{"compound": "YHCl2", "space_group": "P6_3/mmc, No. 194", "system": "[1-100] axis strained uniaxially by -0.5%", "method": "DFT-LDA", "hole conductivity effective mass (directional harmonic mean) [m0]": 1.631}
{"compound": "Ta2Co3Ag2", "space_group": "R3m, No. 160", "method": "MACE-MPA-0 (machine-learned potential)", "stiffness matrix element C44 [GPa]": 29.20, "Poisson's ratio νH in the Hill approximation": 0.416, "vL (polycrystal) [km/s]": 3.607, "transverse acoustic velocity vT in polycrystalline form [km/s]": 1.367, "elastic Debye temperature θD [K]": 186.6}
{"compound": "FeTeCl7", "space_group": "P1, No. 1", "system": "under 8 GPa", "method": "DFT-LDA", "remark": "doubtful", "electron band mass [m0]": 3.17}
{"compound": "Zr4CoNi", "space_group": "I422, No. 97", "method": "PET-OMat-S (machine-learned potential)", "VRH shear modulus G [GPa]": 16.32, "VRH-averaged elastic modulus E [GPa]": 46.56, "stiffness matrix element C11 [GPa]": 136.7, "stiffness matrix element C12 [GPa]": 128.3, "stiffness matrix element C13 [GPa]": 79.17, "stiffness matrix element C33 [GPa]": 126.7}